First-principles data

Ag2Au3Zn4 (No. 12) by DFT-r2SCAN => real part of the relative permittivity at 633 nm -15, imaginary part of the dielectric constant at a wavelength of 633 nm 4.2
Rb2NaHoF6 (Fm-3m) by DFT-HSE06 (remark: 4f levels left out) => calculated lowest direct bandgap 8.85 eV
La2Pt4ZnSi3 (P-4m2) by DFT-r2SCAN => ΔE_f -1.13 eV per atom
UCo5 (No. 166) by DFT-r2SCAN => interband ε_2 at 0.5 eV 99, interband ε_2 at 0.75 eV 66, interband ε_2 at 1 eV 50, interband ε_2 at 1.25 eV 43, interband ε_2 at 1.5 eV 39, interband ε_2 at 2 eV 28